Computed values

According to ωB97X-D3(BJ), gaseous SiF2(SH) (name: difluoro(sulfanyl)silicon) has a Hirshfeld charge on the Si atom of 0.41 e, a Hirshfeld charge on each F atom of -0.19 e, a Hirshfeld charge on the sulfanyl ligand of -0.02 e, a Hirshfeld spin population on the Si atom of 0.70, a Hirshfeld spin population on each F atom of 0.06 and a Hirshfeld spin population on the sulfanyl ligand of 0.18.
According to HSE06 ΔSCF on r2SCAN geometries, an In atom (neighbours O at 2.12, 2.14, 2.21 and 2.31 Å; H at 1.80 Å; nearest metal In at 3.14 Å; 1.8 Å from the defect) at an O vacancy holding one H (charge -1; as H on metal; the missing O was bonded to 2 In and 2 Zn; nearest metals In at 2.0 Å, Zn at 2.0 Å, In at 2.5 Å, Zn at 2.8 Å and Ga at 3.6 Å) in InGaZnO4 in the amorphous phase (remark: not checked against measurements; a learned potential made the glass; it may ionize in a larger cell; metals trap two of the electrons, and in HSE06 such forms are almost never as stable as charge +1; without the cell's charged background, about 0.2 eV higher per unit of positive charge) has a core-level In 3d binding-energy shift (relative to its element's mean in the defect-free film) of 0.34 eV.
At the r2SCAN with HSE06 band edges level, Ru_i in cubic AlAs (remark: a lower state may be missing) shows a zero phonon line (electron capture at charge +1) of 1.05 eV, a relaxation energy (electron capture at charge +1) of 0.22 eV, a mean phonon energy (electron capture at charge +1) of 32 meV, a lower bound on the Huang Rhys factor (electron capture at charge +1) of 7.0, a classical barrier to nonradiative capture (electron capture at charge +1) of 0.76 eV and an emission width at 300 K (electron capture at charge +1) of 0.27 eV.
According to rev-vdW-DF2, the band of the antisymmetric Si-H stretch of SiH2 bonded to Si (mixed with the Si-H stretch of SiH2 bonded to Ge and Si; one mode per cell) at the reacting site after the step Si2H6(g) → Si2H5* + H* (at the two atoms of one dimer (bare Si and bare Ge)) on clean Si(001)-(2×1) surface (2.4 nm² cell) (remark: the product may have lower forms) has a mean length of the stretching bonds of 1.496 Å.
At the r2SCAN ΔSCF level, an In atom (neighbours O at 2.12, 2.16, 2.17, 2.20 and 2.33 Å; H at 1.90 Å; nearest metal In at 3.21 Å; 1.9 Å from the defect) at an O vacancy holding two H (charge 0; as two H on metals; the missing O was bonded to 4 In; nearest metals In at 2.0 Å, In at 2.2 Å, In at 2.3 Å, In at 2.6 Å and In at 3.7 Å) in In2O3 in the amorphous phase (remark: not checked against measurements; a learned potential made the glass) shows a core-level In 3d binding-energy shift (relative to its element's mean in the defect-free film) of 0.13 eV.
According to r2SCAN+rVV10 on r2SCAN geometries, decohesion at a (111) layer of lanthanum atoms substituting for aluminum in Al (Fm-3m, #225) (3.63 La per nm² or 1 per 4 primitive cells of the plane, neutral cell, cut between atomic planes 2.30 Å apart) (remark: not checked against measurements; the guests by themselves already part the crystal) has a relaxed work of separation (both faces together) of 1.292 J/m².
At the r2SCAN ΔSCF on r2SCAN+rVV10 geometries level, a surface Zn atom (bonded to 4 O; 1.3 Å below the adsorbate-free surface's top heavy atom; one of 2 alike) beside the adsorbed product of the step O-ZnEt* + O3 → O-Zn(OOOEt)* (earlier: ZnEt2 binds at O-H and loses Et as C2H6) on hydroxylated wz-ZnO(0001) (5.6 μ-OH nm⁻²) (coverage 0.92 per nm²) (remark: its lab check passed, but had no case like this; the slab has an unscreened polarization field; the product may have lower forms) shows a final-state (screening) part of the Zn 2p3/2 shift (relative to the substrate's own line) of 0.10 eV.
According to transition-state theory on r2SCAN+rVV10 (no better than guessing on published processes), the initial uptake of bis(tert-butylimido)bis(dimethylamido)molybdenum after the inhibitor acetylacetone (enol) (100 Pa; a full layer wherever it stays) on adsorbate-free W(110) against non-crystalline Si3N4 with 4.3 NH2 and 4.3 NH per square nanometre (precursor at 10 Pa) (remark: this method missed its lab check on sticking probabilities; first steps on ideal surfaces, not a film's selectivity; one patch of a glass that a learned potential made; the limits are for a further step that takes 1 s or no time; the slab has a lower form; this approach missed its lab check on selectivity; uptake on W(110) is rough) has a lower limit of log10 of the uptake rate on W(110) over that on Si3N4 (350 °C) of -31.4 and a upper limit of log10 of the uptake rate on W(110) over that on Si3N4 (350 °C) of -28.9.
At the ωB97X-D3(BJ) level, gaseous GaH3(SMe2)⁺ (doublet, in loosely held pieces, cation of: (dimethyl sulfide)trihydridogallium) (remark: DFT may falsely share the charge between the ion's pieces) shows a shortest Ga-H distance of 1.550 Å and a Ga-S distance of 3.524 Å.
At the B2GP-PLYP-D3(BJ)//ωB97X-D3(BJ) level, the gas-phase dissociative electron attachment e⁻ + Ge(NMe2)3 → Ge(NMe2)2⁻ + NMe2 (remark: not checked against measurements) shows a thermochemical threshold energy at 0 K of 1.08 eV.
According to B3LYP-D4/C-PCM, the fourth intermediate in the aqueous cleavage of the Si-N bond of Si(NH2)2F-NHSiH3 (a cluster model of silicon nitride) by F⁻ (3 further explicit waters, etchant at 1 mol/L, associative path; at this point: adduct) has a Si-N distance (bond to the leaving group) of 1.998 Å, a Si-O distance (new bond) of 1.737 Å and an angle between the new bond and the bond to the leaving group of 91 degrees.
According to RPBE//rev-vdW-DF2, *COOH → *COH + *O over W(110) (remark: not checked against measurements) has a reaction energy (each species adsorbed separately) of -1.65 eV.
According to RPA@PBEsol//r2SCAN+rVV10, pyridine adsorbed on α-quartz SiO2(0001) with 9.7 geminal silanols per nm² (coverage 0.70 per nm², intact) (remark: the same calculation in CCSD(T)-corrected RPA+rSE missed its lab check) has an adsorption energy (negative if bound) of -0.49 eV.
At the RPBE ΔSCF on r2SCAN+rVV10 geometries level, an In atom (in CH3In; bonded to C, and to 3 Mo of the surface) of reacted InMe3 (split into CH3In (on Mo) and 2 × CH3 (on Mo)) on half-monolayer (2×1) phase of O in triply coordinated sites on Mo(110) (coverage 0.89 per nm²) (remark: not checked against measurements; other products may be lower) shows a core-level In 3d5/2 binding-energy shift (relative to In bonded to 3 C in gaseous InMe3, after adding the adsorbate-free surface's work function) of -0.95 eV.
According to r2SCAN with HSE06 band edges + a polaron self-interaction correction, Sc_Hf in ferroelectric orthorhombic HfO2 (remark: a charge may not be stable; this method missed its lab check on levels) has a zero phonon line (electron capture at charge 0) of 5.19 eV, a relaxation energy (electron capture at charge 0) of 1.17 eV, a mean phonon energy (electron capture at charge 0) of 52 meV, a lower bound on the Huang Rhys factor (electron capture at charge 0) of 22.6, a classical barrier to nonradiative capture (electron capture at charge 0) of 3.47 eV and an emission width at 300 K (electron capture at charge 0) of 0.66 eV.
At the detailed balance with unit sticking on r2SCAN+rVV10//rev-vdW-DF2 level, SiI3OC(CH3)(CHC(CH3)(O)) adsorbed on Si-terminated NiSi2(111) (remark: the same calculation in rev-vdW-DF2 missed its lab check on binding energies; a lower, chelated state may have been missed) shows a log10 of the desorption rate constant in s⁻¹ (200 °C) of -2.6, a log10 of the desorption rate constant in s⁻¹ (300 °C) of 1.3 and a log10 of the desorption rate constant in s⁻¹ (400 °C) of 4.0.
At the rev-vdW-DF2 level, the reaction RhCl(PF3)2* + Si* → Rh(PF3)2* + SiCl* on Rh(211) (remark: this method puts whole depositions too far uphill; a bond is so stretched that an adsorbate may be little more than its pieces) shows a reaction energy (each species adsorbed separately) of -0.18 eV.
According to PBEsol, rock salt-type GaN:Sc (50% of cations) (stress-free, one quasi-random Ga24Sc24N48 cell) (remark: the same calculation in r2SCAN+rVV10 missed its lab check) has an energy relative to the wurtzite phase of 91.6 meV per formula unit.
According to r2SCAN-D4//ωB97X-D3(BJ), the dissociative (e,2e) reaction of gas-phase TeF4 leading to neutral TeF3 and the F⁺ ion (remark: not checked against measurements) has a thermochemical threshold energy at 0 K of 21.90 eV.
At the RPBE on r2SCAN+rVV10 geometries level, single Cu atom on freestanding pristine monolayer 1T-TiS2 (remark: the same calculation in r2SCAN+rVV10 missed its lab check) shows a binding energy (at its deepest site, against the free atom, positive if bound) of 2.55 eV and an energy relative to the free atom (at the transition state for passing through) of -0.55 eV.
At the PBEsol ΔSCF on HSE06 geometries level, a C atom (bonded to 1 H at 1.09 Å and 3 Si at 1.86 Å; 0.8 Å into the 4H-SiC from the interface at the C face (000-1) of 4H-SiC) in a stack of SiO2 on the basal planes of 4H-SiC (remark: atoms' shifts narrowly missed their lab check; one small model of the interface) shows a core-level C 1s binding-energy shift (relative to the mean line inside the 4H-SiC) of 0.14 eV, an initial-state part of the C 1s shift (relative to the mean line inside the 4H-SiC) of -0.26 eV and a final-state (screening) part of the C 1s shift (relative to the mean line inside the 4H-SiC) of 0.40 eV.
According to HISS, Cu on Hf's site in HfZrO4 (Pc) (net spin 1 μB at charge -2 and 0 μB at charge -3) (remark: the host also self-traps holes; such values missed their lab check) has an emission width at 0 K (hole capture at charge -3) of 0.54 eV.
At the HISS level, a Si vacancy close to the Si(001)/SiO2 interface in model no. 3 (8.8 Å into the Si from interface 2, at a site bonded to 4 Si) (remark: one site in one model; a nearby site is lower; a lower state of another sort isn't counted; the defect moves or rebonds away from this site; the carrier is trapped on other atoms nearby; the same calculation in HSE06 missed its lab check) shows an effective correlation energy U (charge -1) of 0.53 eV.
At the HSE06 level, a Ga dangling bond (backed by two As and one O) with added OH near the interface of Al2O3 on cation-terminated In0.5Ga0.5As(001) (0.4 Å into the In0.5Ga0.5As from interface 1, the upper cation-terminated (001) face of In0.5Ga0.5As against Al2O3) (remark: one site in one model; the site was built around H, so may be tight; a lower structure may be missing; not checked against measurements) shows a passivation reaction energy (negative if exothermic) exchanging atoms with O2 molecules and H2 molecules (Fermi level at mid-gap of In0.5Ga0.5As) of -3.09 eV and a passivation reaction energy (negative if exothermic) from H2O, releasing 1/2 H2 (Fermi level at mid-gap of In0.5Ga0.5As) of -0.48 eV.
According to transition-state theory on rev-vdW-DF2//r2SCAN+rVV10, the reaction [CHO2]* + MoCl5 → Cl* + [CHO2]MoCl4 at a full inhibitor layer of HCOOH (bound by HCOOH + NH2* → CHO2* + NH3; 4.3 per nm²) on a-Si3N4 surface bearing 4.3 NH2 groups and 4.3 NH groups per nm² (1.16 nm² cell, gas at 10 Pa) (remark: not checked against measurements; its edge-sharing tetrahedra may be unusually reactive; one patch of a glass that a learned potential made; the slab has a lower form; with estimated vibrations) has a log10 of the net rate per site in s⁻¹, ignoring competing reactions (250 °C) of -12.5, a log10 of the net rate per site in s⁻¹, ignoring competing reactions (400 °C) of -9.9 and a log10 of the net rate per site in s⁻¹, ignoring competing reactions (550 °C) of -8.2.
At the RPBE + Boltzmann transport level, ZrSi2 (Cmcm, #63) (remark: the same calculation in r2SCAN missed its lab check) shows a phonon-limited resistivity at 295 K (along a) of 15.4 μΩ cm, a phonon-limited resistivity at 295 K (along b) of 37.3 μΩ cm, a phonon-limited resistivity at 295 K (along c) of 13.0 μΩ cm and a phonon-limited resistivity at 295 K (averaged over directions) of 17.8 μΩ cm.
According to r2SCAN ΔSCF on HSE06 geometries, a Hf atom (bonded to 7 O at 2.04 to 2.48 Å; 2.5 Å from the defect's centre; 1.5 Å into the monoclinic HfO2 from the interface) at an O vacancy (charge +2; 0.2 Å into the monoclinic HfO2 from the interface) in a stack of monoclinic HfO2(001) on amorphous SiO2 (remark: atoms' shifts narrowly missed their lab check; one small model of the interface; includes a wider rearrangement of the stack; atoms move off their sites; the defect has rebonded away from its first site; not converged with the cell's size; the frozen core made Hf's shifts 21% too large in test molecules) has a core-level Hf 4f binding-energy shift (relative to the same atom without the defect) of 0.72 eV.
According to r2SCAN with HSE06 band edges, Cd on C's site in C (Fd-3m) (remark: the host's gap may be too narrow) has a transition level above valence band (+1/0) of 1.79 eV, a transition level below conduction band (+1/0) of 3.51 eV, a transition level above valence band (0/-1) of 2.70 eV and a transition level below conduction band (0/-1) of 2.60 eV.
At the a collision-limit estimate on r2SCAN-D4//PBE0-D3(BJ) level, the gas-phase reaction GeF3(OH) → GeF2(OH) + F (remark: not checked against measurements) shows a log10 of an upper bound on the high-pressure rate constant in s⁻¹ (200 °C) of -38.6, a log10 of an upper bound on the high-pressure rate constant in s⁻¹ (300 °C) of -28.8 and a log10 of an upper bound on the high-pressure rate constant in s⁻¹ (400 °C) of -21.9.
According to rev-vdW-DF2//r2SCAN+rVV10, SiMe3(OMe) adsorbed on amorphous Si2N2O with 1.7 NH2, 3.4 OH and 3.4 NH per nm² (coverage 0.85 per nm², intact) (remark: not checked against measurements; one small patch, and a learned potential made the glass; the surface is metastable, as it has a lower form) has an adsorption energy (negative if bound) of -0.73 eV.
At the r²SCAN level, an O atom (bonded to 2 In and 1 Ga; 3.87 Å from the defect) at interstitial H (charge +1; as a hydroxyl; nearest metals Zn at 2.6 Å, In at 2.6 Å, In at 2.6 Å, Zn at 3.0 Å and Ga at 3.0 Å) in In-Ga-Zn oxide (amorphous, 2:1:1 metal atomic ratio) (remark: such values missed their lab check; a learned potential made the glass) shows a quadrupole coupling C_Q of ¹⁷O of 4.89 MHz and a field-gradient asymmetry η of 0.51.
At the r²SCAN level, a Ga atom (bonded to 4 O at 1.85 to 1.90 Å) (the lower in coupling of 2 such) in amorphous In-Ga-Zn oxide (In:Ga:Zn = 2:2:1) (defect-free, quenched sample 7) (remark: such values missed their lab check; a learned potential made the glass) shows a quadrupole coupling C_Q of ⁷¹Ga of 11.0 MHz and a field-gradient asymmetry η of 0.69.